First-principles data

Q: What does LAK on r²SCAN geometries give for an O atom (bonded to 2 In and 1 Zn; 3.57 Å from the defect) at an O vacancy (charge 0; the missing O was bonded to 2 Ga and 3 Zn; nearest metals Zn at 1.7 Å, Ga at 1.7 Å, Ga at 2.3 Å, Zn at 2.4 Å and Zn at 2.5 Å) in reduced-density amorphous InGaZnO4 (ρ = 5.53 g cm⁻³) (remark: such values missed their lab check; a learned potential made the glass)?
A: The quadrupole coupling C_Q of ¹⁷O is 4.81 MHz.

Task: estimate the HSE06 on r²SCAN geometries result for an O atom (bonded to 4 In at 2.08 to 2.25 Å) in a-In2O3 (non-defective cell, melt-quench realization 1) (remark: such values missed their lab check; a learned potential made the glass; the sign means little, as η is near 1).
Answer: quadrupole coupling C_Q of ¹⁷O 1.39 MHz

Task: estimate the LAK on r²SCAN geometries result for an O atom (bonded to 1 Ga and 2 Zn; 2.81 Å from the defect) at an O vacancy holding one H (charge +1; as H on metal; the missing O was bonded to 2 Ga and 2 Zn; nearest metals Ga at 1.9 Å, Zn at 2.1 Å, Zn at 2.5 Å, Ga at 3.0 Å and Zn at 3.1 Å) in In-Ga-Zn oxide (amorphous, 1:3:6 metal atomic ratio) (remark: such values missed their lab check; a learned potential made the glass).
Answer: quadrupole coupling C_Q of ¹⁷O 4.55 MHz

Q: What does HSE06 on r²SCAN geometries give for an O atom (bonded to 3 In and 1 Zn at 1.95 to 2.45 Å) in In-Ga-Zn oxide (amorphous, 3:1:1 metal atomic ratio) (non-defective cell, melt-quench realization 2) (remark: such values missed their lab check; a learned potential made the glass)?
A: The quadrupole coupling C_Q of ¹⁷O is 1.73 MHz.